Computed values

optB88-vdW gives an iron atom occupying a copper lattice site (FeCu) in auricupride (AuCu3) (on 1 of 24 sublattice sites) (remark: doubtful: it includes the strain energy of another functional's geometry) a ΔE_sub of 0.8 eV.

r2SCAN+SOC predicts that Sn substituting for Sb (4-fold site) in Sr2Pd4PSb3 (P-4m2) (1 in 12) (remark: doubtful: it includes the strain energy of another functional's geometry) has a ΔE_sub of 0.2 eV.

PET-MAD-S 1.6 (machine-learned potential) predicts that a niobium atom occupying a titanium lattice site (NbTi) (site 2 of 4) in Ti4Cu3Al (No. 99) (on 1 of 16 sublattice sites) has a ΔE_sub of 0.3 eV.

GGA-PBEsol predicts that a chlorine atom occupying a carbon lattice site (ClC) in AlNbCN (No. 156) (on 1 of 9 sublattice sites) has a ΔE_sub of -0.7 eV.

HSE gives a fluorine atom occupying an oxygen lattice site (FO) in ilmenite NiTiO3 (No. 148) (on 1 of 24 sublattice sites) (remark: not the ground state; doubtful: it includes the strain energy of another functional's geometry) a ΔE_sub of 0.5 eV.

HSE predicts that a chlorine atom occupying a carbon lattice site (ClC) (site 3 of 3) in Ti4TaAl2C3 (No. 160) (on 1 of 12 sublattice sites) (remark: doubtful: it includes the strain energy of another functional's geometry) has a ΔE_sub of 2.0 eV.

rVV10 predicts that a selenium atom occupying a tantalum lattice site (SeTa) in 1T-TaS2 (on 1 of 9 sublattice sites) has a ΔE_sub of 4.0 eV.

GGA-PBEsol predicts that a platinum atom occupying a lead lattice site (PtPb) in pyrite-type PbO2 (No. 205) (on 1 of 8 sublattice sites) has a ΔE_sub of 0.9 eV.

mBEEF predicts that a bromine atom occupying a boron lattice site (BrB) in AlB2-type ZrB2 (on 1 of 16 sublattice sites) has a ΔE_sub of 8.9 eV.

DFT-LDA gives a gallium atom occupying a silicon lattice site (GaSi) (site 3 of 4) in SiO2 (No. 14) (on 1 of 16 sublattice sites) (remark: doubtful: it includes the strain energy of another functional's geometry) a ΔE_sub of 5.9 eV.

rMS-RPBEl gives a tin atom occupying an aluminum lattice site (SnAl) (site 1 of 3) in ordered Ga0.5Al1.5NAs (No. 6) (on 1 of 12 sublattice sites) (remark: doubtful: it includes the strain energy of another functional's geometry) a ΔE_sub of 2.0 eV.

r²SCAN gives a gold atom occupying a nickel lattice site (AuNi) in Heusler LiNi2Ge (on 1 of 16 sublattice sites) a ΔE_sub of 0.7 eV.

HSE gives a palladium atom occupying a tin lattice site (PdSn) in Sr2SnO4 (No. 138) (on 1 of 4 sublattice sites) a ΔE_sub of 4.2 eV.

r²SCAN predicts that a lead atom occupying a tin lattice site (PbSn) (site 2 of 3) in Ca2AgZn3Sn4 (No. 21) (on 1 of 12 sublattice sites) has a ΔE_sub of 0.2 eV.

r2SCAN+rVV10 predicts that an iron atom occupying an aluminum lattice site (FeAl) in Ta2MoAlN2 (No. 129) (on 1 of 8 sublattice sites) (remark: doubtful: it includes the strain energy of another functional's geometry) has a ΔE_sub of -0.4 eV.

HSE06+D3(BJ) predicts that I substituting for Te in WMoSe3Te (P-3m1) (1 in 8) (remark: doubtful: it includes the strain energy of another functional's geometry) has a ΔE_sub of 1.1 eV.

r²SCAN predicts that a silicon atom occupying a carbon lattice site (SiC) (next to 1 Nb and 5 Ti) in Ti3Nb2C4 (No. 12) (on 1 of 12 sublattice sites) has a ΔE_sub of 3.4 eV.

HSE predicts that a mercury atom occupying a cadmium lattice site (HgCd) in Rb2K2CdBi2 (No. 166) (on 1 of 4 sublattice sites) (remark: doubtful: it includes the strain energy of another functional's geometry) has a ΔE_sub of -0.2 eV.

r²SCAN gives a tin atom occupying a silicon lattice site (SnSi) (site 5 of 7) in Si11C (No. 25) (on 1 of 44 sublattice sites) a ΔE_sub of 0.9 eV.

r2SCAN+rVV10 predicts that a niobium atom occupying a hafnium lattice site (NbHf) in Hf4InSn (No. 124) (on 1 of 16 sublattice sites) (remark: doubtful: it includes the strain energy of another functional's geometry) has a ΔE_sub of 0.4 eV.

GGA-PBEsol predicts that a magnesium atom occupying a zinc lattice site (MgZn) in SrLa3Zn2 (No. 123) (on 1 of 8 sublattice sites) has a ΔE_sub of 0.5 eV.

optB88-vdW gives a zinc atom occupying a cadmium lattice site (ZnCd) (site 1 of 2) in CdHg2Te3 (No. 6) (on 1 of 4 sublattice sites) (remark: doubtful: it includes the strain energy of another functional's geometry) a ΔE_sub of 0.0 eV.

r2SCAN+D3(BJ) gives Te substituting for I in ZrVI6 (P-31m) (1 in 18) (remark: not the ground state) a ΔE_sub of 1.5 eV.

r²SCAN predicts that a magnesium atom occupying a tin lattice site (MgSn) (next to 10 Nb and 2 Ta) in Ta2Nb10Sn3As (No. 47) (on 1 of 6 sublattice sites) has a ΔE_sub of 1.9 eV.